O in an interstitial site at the (101̄2) twin boundary of WC-structured TaN, interstitial site of lowest energy, 1 impurity atom per 0.69 nm² by r2SCAN (remark: not checked against measurements) -> ΔE_seg (bulk interstitial reference in TaN, negative = segregation favored) -3.31 eV